compound	space group	system	method	remark	isotropic ⁴³Ca hyperfine coupling a [MHz]	axial ⁴³Ca hyperfine coupling b (A∥ = a + 2b) [MHz]
wurtzite AlN	P63mc	Ca on Al's site next to S on N's site, charge +1, spin 1/2, about Cs symmetry, nucleus: Ca with 4 N at 2.16 to 2.47 Å and 1 S at 2.47 Å, part of the defect, 2.18 Å from the atom with the most spin	DD-PBE0 on HSE06 geometries	the isotropic part lacks core polarization	-12.2	-9.58
α-Al₂O₃	R3̄c	pair made of a magnesium substitutional on aluminum and a calcium substitutional on aluminum (Mg_{Al}–Ca_{Al}), charge -1, spin 1/2, about C1 symmetry, nucleus: Ca with 6 O at 2.08 to 2.33 Å, part of the defect, 2.12 Å from the atom with the most spin	HSE06	the isotropic part lacks core polarization	-14.3	-4.27